rev-vdW-DF2 predicts that O_Ti in Ti5Si3(0001) (Si/Ti-terminated, site depth 1.1 Å) (structural relaxation displaces oxygen from the site) (remark: this method missed its lab check on pure metals; a whole plane shifted sideways, so it may depend on the slab's size; metastable, as the impurity lies over 1 eV lower away from the site) has a substitution energy of O for Ti (O referenced to gas-phase H2O minus H2, Ti to solid Ti) of 1.33 eV and a solute segregation energy (zero at the corresponding site 3.8 Å deep, negative where this site is more stable) of -1.14 eV.
RPBE on rescaled rev-vdW-DF2 geometries gives substitutional Cl at a lattice site 2.2 Å below the stepped Ir(211) surface (structural relaxation displaces chlorine from the site) (remark: the same calculation in rev-vdW-DF2 missed its lab check on pure metals; metastable, as the impurity lies over 1 eV lower away from the site) a reaction energy for substituting Cl for Ir, consuming HCl(g) and yielding ½ H2(g) and Ir(s) of 4.88 eV and a solute segregation energy (zero at the corresponding site 4.6 Å deep, negative where this site is more stable) of -0.53 eV.
r2SCAN+rVV10 on rescaled rev-vdW-DF2 geometries gives Al-terminated Al3Ti(110) with one Ti atom 4.0 Å below the surface replaced by Ag (remark: the same calculation in rev-vdW-DF2 missed its lab check on pure metals) a ΔE_sub (Ag from Ag(s), Ti to Ti(s)) of 1.73 eV.
rev-vdW-DF2 gives C_Ni in NiAl(110) (Al/Ni-terminated, site depth 4.2 Å) (structural relaxation displaces carbon from the site) (remark: this method missed its lab check on pure metals) a reaction energy for replacing one Ni with C, consuming CH4(g) and forming 2 H2(g) and ferromagnetic Ni(s) of 4.49 eV.
rev-vdW-DF2 gives a single Ge_Ru defect on a site 0.8 Å under the stepped (10-15) surface of Ru (remark: this method missed its lab check on pure metals) a ΔE_sub (Ge from Ge(s), Ru to Ru(s)) of -1.30 eV and a solute segregation energy (zero at the corresponding site 3.9 Å deep, negative where this site is more stable) of -1.54 eV.
BEEF-vdW on rescaled rev-vdW-DF2 geometries predicts that Mg in place of one Mo atom 0.7 Å below the stepped Mo(321) surface (remark: the same calculation in rev-vdW-DF2 missed its lab check on pure metals) has a ΔE_sub (Mg from Mg(s), Mo to Mo(s)) of -0.37 eV and a solute segregation energy (zero at the corresponding site 4.0 Å deep, negative where this site is more stable) of -1.15 eV.
RPBE on rescaled rev-vdW-DF2 geometries predicts that In in place of one Al atom 4.1 Å below the Al/Co-terminated CoAl(110) surface (remark: the same calculation in rev-vdW-DF2 missed its lab check on pure metals) has an energy change on replacing one aluminum atom with indium drawn from gaseous InH3 less 3/2 H2, the removed atom going to solid aluminum of 0.50 eV.
BEEF-vdW on rescaled rev-vdW-DF2 geometries gives W in place of one Si atom 2.5 Å below the Si-terminated tetragonal WSi2(112) surface (remark: the same calculation in rev-vdW-DF2 missed its lab check on pure metals) a ΔE_sub (W from W(s), Si to Si(s)) of 2.01 eV and a solute segregation energy (zero at the corresponding site 4.4 Å deep, negative where this site is more stable) of -0.32 eV.
BEEF-vdW on rescaled rev-vdW-DF2 geometries gives Ti in place of one Si atom in the top plane of the Mo/Si-terminated tetragonal MoSi2(110) surface (remark: the same calculation in rev-vdW-DF2 missed its lab check on pure metals) a ΔE_sub (Ti from Ti(s), Si to Si(s)) of -0.39 eV and a solute segregation energy (zero at the corresponding site 4.5 Å deep, negative where this site is more stable) of -1.27 eV.
r2SCAN+rVV10 on rescaled rev-vdW-DF2 geometries gives a single Cl dopant replacing a host atom 5.2 Å under the Rh(110) surface (remark: the same calculation in rev-vdW-DF2 missed its lab check on pure metals) a reaction energy for substituting Cl for Rh, consuming HCl(g) and yielding ½ H2(g) and Rh(s) of 3.46 eV.
rev-vdW-DF2 predicts that H_Si in NiSi(111) (Ni/Si-terminated, site depth 0.3 Å) (axes b < a < c, H sits at the side of the vacancy, whose formation is included) (remark: this method missed its lab check on pure metals) has a substitution energy (H taken from gaseous ½ H2, Si returned to solid Si) of 1.00 eV and a solute segregation energy (zero at the corresponding site 4.9 Å deep, negative where this site is more stable) of -0.67 eV.
rev-vdW-DF2 predicts that substitutional B at the Co site 3.8 Å below the Co/Si-terminated CoSi2(110) surface (remark: this method missed its lab check on pure metals) has a substitution energy of B for Co (B referenced to gas-phase BH3 minus 3/2 H2, Co to ferromagnetic bulk Co) of 0.61 eV.
RPBE on rescaled rev-vdW-DF2 geometries predicts that a single Ni dopant replacing a host atom 4.6 Å under the Pt(111) surface (remark: the same calculation in rev-vdW-DF2 missed its lab check on pure metals; magnetic, but relaxed without spin) has an energy of substituting an atom from ferromagnetic solid nickel for platinum, with the removed atom going to solid platinum of -0.25 eV.
rev-vdW-DF2 predicts that a single Ge_Ru defect in the first atomic layer of Al/Ru-terminated RuAl(110) (remark: this method missed its lab check on pure metals) has a ΔE_sub (Ge from Ge(s), Ru to Ru(s)) of -0.86 eV and a solute segregation energy (zero at the corresponding site 4.2 Å deep, negative where this site is more stable) of -1.87 eV.
RPBE on rescaled rev-vdW-DF2 geometries gives Ru occupying a single Si vacancy 3.5 Å below the δ-Ni2Si(100) surface with Ni termination (b < a < c setting) (remark: the same calculation in rev-vdW-DF2 missed its lab check on pure metals; the clean slab may be magnetic; metastable, as a structure with a displaced host atom lies lower) a ΔE_sub (Ru from Ru(s), Si to Si(s)) of 3.05 eV.
rev-vdW-DF2 gives H_Si in CoSi(100) (Co/Si-terminated, site depth 0.6 Å) (H sits at the side of the vacancy, whose formation is included) (remark: this method missed its lab check on pure metals; the clean slab may be magnetic) a substitution energy (H taken from gaseous ½ H2, Si returned to solid Si) of 1.94 eV.
RPBE on rescaled rev-vdW-DF2 geometries predicts that chlorine incorporated at one Si lattice site 4.4 Å beneath the Si-terminated (111) surface of TiSi2 (C54) (indices refer to a cell with a < b < c) (remark: the same calculation in rev-vdW-DF2 missed its lab check on pure metals; the clean surface is partly reconstructed) has a reaction energy for substituting Cl for Si, consuming HCl(g) and yielding ½ H2(g) and Si(s) of 2.68 eV.
RPBE on r2SCAN geometries gives substitutional rhodium on an tantalum site in a-Ru37Ta37N26 (unweighted average over sites) (remark: not checked against measurements; a learned potential made the glass; only 2 sites gave a value) a site-substitution energy against elemental bulk Rh and Ta of 1.58 eV.
RPBE on rescaled rev-vdW-DF2 geometries gives iodine replacing one host atom in the outermost plane of the tantalum (110) surface (structural relaxation displaces iodine from the site) (remark: the same calculation in rev-vdW-DF2 missed its lab check on pure metals) a reaction energy for substituting I for Ta, consuming HI(g) and yielding ½ H2(g) and Ta(s) of -1.19 eV and a solute segregation energy (zero at the corresponding site 4.6 Å deep, negative where this site is more stable) of -3.62 eV.
BEEF-vdW on rescaled rev-vdW-DF2 geometries predicts that As_Sc in Al3Sc(111) (Al/Sc-terminated, site depth 2.6 Å) (structural relaxation displaces arsenic from the site) (remark: the same calculation in rev-vdW-DF2 missed its lab check on pure metals) has an energy change on replacing one scandium atom with arsenic drawn from gaseous AsH3 less 3/2 H2, the removed atom going to solid scandium of 1.63 eV and a solute segregation energy (zero at the corresponding site 4.9 Å deep, negative where this site is more stable) of -0.72 eV.
r2SCAN meta-GGA gives Ag on Hf's site in amorphous Hf41Si11N48 (mean over sites) (remark: not checked against measurements; a learned potential made the glass) a site-substitution energy against elemental bulk Ag and Hf of 3.59 eV.
r2SCAN+rVV10 on rescaled rev-vdW-DF2 geometries predicts that Ni in place of one Al atom in the top plane of the Al-terminated θ-CuAl2(001) surface (remark: the same calculation in rev-vdW-DF2 missed its lab check on pure metals) has an energy of substituting an atom from ferromagnetic solid nickel for aluminum, with the removed atom going to solid aluminum of 0.02 eV and a solute segregation energy (zero at the corresponding site 4.7 Å deep, negative where this site is more stable) of 0.00 eV.
BEEF-vdW on rescaled rev-vdW-DF2 geometries gives a single Al dopant replacing a host atom 2.3 Å under the Pd(111) surface (remark: the same calculation in rev-vdW-DF2 missed its lab check on pure metals) a ΔE_sub (Al from Al(s), Pd to Pd(s)) of -2.85 eV and a solute segregation energy (zero at the corresponding site 4.5 Å deep, negative where this site is more stable) of -0.12 eV.
rev-vdW-DF2 gives Si-terminated TaSi2(10-12) with one Ta atom 1.2 Å below the surface replaced by Ni (remark: this method missed its lab check on pure metals) an energy of substituting an atom from ferromagnetic solid nickel for tantalum, with the removed atom going to solid tantalum of 0.85 eV and a solute segregation energy (zero at the corresponding site 4.2 Å deep, negative where this site is more stable) of -1.50 eV.
RPBE on rescaled rev-vdW-DF2 geometries predicts that aluminum replacing one host atom in the outermost plane of the tungsten (110) surface (remark: the same calculation in rev-vdW-DF2 missed its lab check on pure metals) has a ΔE_sub (Al from Al(s), W to W(s)) of -0.97 eV and a solute segregation energy (zero at the corresponding site 4.4 Å deep, negative where this site is more stable) of -1.03 eV.
RPBE on rescaled rev-vdW-DF2 geometries gives platinum incorporated substitutionally at one lattice site 4.0 Å into ferromagnetic cobalt from its (0001) surface (remark: the same calculation in rev-vdW-DF2 missed its lab check on pure metals) a ΔE for host + Pt(s) → host with Pt replacing one Co + Co(s, ferromagnetic) of -0.19 eV.
r2SCAN+rVV10 on rescaled rev-vdW-DF2 geometries predicts that Si-terminated NbSi2(10-12) with one Nb atom 0.7 Å below the surface replaced by Zn (remark: the same calculation in rev-vdW-DF2 missed its lab check on pure metals) has a ΔE_sub (Zn from Zn(s), Nb to Nb(s)) of 1.85 eV and a solute segregation energy (zero at the corresponding site 4.1 Å deep, negative where this site is more stable) of -2.07 eV.
r2SCAN+rVV10 on rescaled rev-vdW-DF2 geometries gives Ta_Ir in IrAl(110) (Al/Ir-terminated, site depth 4.4 Å) (remark: the same calculation in rev-vdW-DF2 missed its lab check on pure metals) a ΔE_sub (Ta from Ta(s), Ir to Ir(s)) of 3.25 eV.
r2SCAN+rVV10 on rescaled rev-vdW-DF2 geometries predicts that a single P dopant replacing a host atom 4.6 Å under the Nb(110) surface (remark: the same calculation in rev-vdW-DF2 missed its lab check on pure metals) has an energy change on replacing one niobium atom with phosphorus drawn from gaseous PH3 less 3/2 H2, the removed atom going to solid niobium of -1.54 eV.
rev-vdW-DF2 gives Sb in place of one Cu atom 3.7 Å below the Cu(110) surface (remark: this method missed its lab check on pure metals) an energy change on replacing one copper atom with antimony drawn from gaseous SbH3 less 3/2 H2, the removed atom going to solid copper of -0.75 eV.
BEEF-vdW on rescaled rev-vdW-DF2 geometries predicts that N in place of one Si atom in the top plane of the Si-terminated MnP-type RhSi(011) surface (indexed with b < a < c, N off-site after relaxation) (remark: the same calculation in rev-vdW-DF2 missed its lab check on pure metals; metastable, as the impurity lies lower away from the site) has an energy change on replacing one silicon atom with nitrogen drawn from gaseous NH3 less 3/2 H2, the removed atom going to solid silicon of 3.57 eV and a solute segregation energy (zero at the corresponding site 4.2 Å deep, negative where this site is more stable) of -0.97 eV.
BEEF-vdW on rescaled rev-vdW-DF2 geometries gives substitutional S at the Al site 2.2 Å below the Al/Rh-terminated RhAl(110) surface (remark: the same calculation in rev-vdW-DF2 missed its lab check on pure metals) a substitution energy of S for Al (S referenced to gas-phase H2S minus H2, Al to solid Al) of 3.22 eV and a solute segregation energy (zero at the corresponding site 4.3 Å deep, negative where this site is more stable) of -0.72 eV.